{"formula": "CaPbHfTiO6", "sg": "Pm, no. 6", "xc": "r²SCAN", "β of the conventional cell [°]": 90.04}
{"formula": "silver niobate", "sg": "C2/m, no. 12", "xc": "GGA-PBEsol", "remark": "doubtful", "β of the conventional cell [°]": 107.6}
{"formula": "Mn2PI", "sg": "Cm, no. 8", "xc": "GGA-PBE", "remark": "doubtful", "β of the conventional cell [°]": 93.02}
{"formula": "NaCu7O4", "sg": "C2/m, no. 12", "xc": "GGA-PBE", "remark": "doubtful", "β of the conventional cell [°]": 94.83, "mean distance from the Na site to its 2 nearest neighbours [Å]": 2.205}
{"formula": "MoRuN2", "sg": "C2/c, no. 15", "xc": "GGA-PBE", "β of the conventional cell [°]": 90.64}
{"formula": "KCu7O4", "sg": "C2/m, no. 12", "xc": "GGA-PBE", "remark": "doubtful", "β of the conventional cell [°]": 97.77}